1. Au2Mg4Sn (space group R-3m, rhombohedral): HSE average DOS within approximately ±0.2 eV of the Fermi level 0.288 states/eV per atom
2. Mn4LiCo7Si4 (space group Immm), close pair: SevenNet-0 (machine-learned potential) defect pairing energy (negative when pairing is favourable) 0.004 eV
3. BaO7Te2Zn (space group Ama2, orthorhombic), I(Te) center (6-fold site), 1 in every 8 substituted: LMBJ total spin moment ms of the cell 1 Bohr magnetons, max. atomic spin moment ms 0.221 Bohr magnetons
4. B2HgO6Sn (space group R-3, rhombohedral), neutral Va(O) center, 40-atom supercell: r²SCAN mean outward relaxation of the nearest neighbours around the defect -0.145 Å, largest host-atom relaxation distance 0.376 Å
5. NScTi (space group Pnma, orthorhombic), (100) surface plane, film 5.3 angstroms in thickness: r²SCAN (remark: doubtful: the cells may differ in a second way, such as a distortion that only some of them made, so their differences needn't come from the stated change) workfunction 3.3 eV
6. HfO2S6TiZr2 (space group C2, monoclinic): SevenNet-l3i5 (machine-learned potential) atomic volume 23 A^3/atom
7. AgSbH5F (space group I4mm): HSE computed energy band gap 0.0 eV
8. NpSi2 (space group C2/c, monoclinic), neutral Va(Si) center, 24-atom supercell, Si-rich conditions: optPBE-vdW (remark: doubtful: it includes the strain energy of another functional's geometry) defect formation enthalpy ΔHf 0.8 eV
9. BaK4O12U3 (space group Im-3m, cubic), Pu(U) center, 1 in every 6 substituted: HSE computed energy gap between occupied and unoccupied states 2.795 eV, total spin moment ms of the cell 2 Bohr magnetons, max. atomic spin moment ms 2.414 Bohr magnetons
10. hexagonal BiK3 (space group P63/mmc, hexagonal), Te(Bi) center, 1 in every 6 substituted: HSE max. atomic spin moment ms 0.018 Bohr magnetons
11. Cd2MgO4Zn (space group P1, triclinic): GGA-PBEsol computed energy band gap 0.5 eV
12. AgCa2O8Rh3 (space group R3m, rhombohedral), neutral Va(O) center (next to 1 Ca, 3 O and 3 Rh), 56-atom supercell, referenced to the pure elements: SevenNet-l3i5 (machine-learned potential) defect formation enthalpy ΔHf 2.8 eV
13. CaRuCoSi2 (space group I-4m2), neutral Co interstitial, 25-atom cell, from the pure elements: r²SCAN defect formation enthalpy ΔHf 2.0 eV
14. Ir2S3 (space group Pbcn), (010) surface, 12.0 Å film: N12-SX computed energy band gap 0.8 eV
15. LiTiP2O7 (space group P21): mBEEF max. atomic spin moment ms 0.951 Bohr magnetons
16. Sn5Se6 (space group C2/m), (010) surface, 6.1 Å film: HSE (remark: doubtful) average DOS within approximately ±0.2 eV of the Fermi level 0.171 states/eV per atom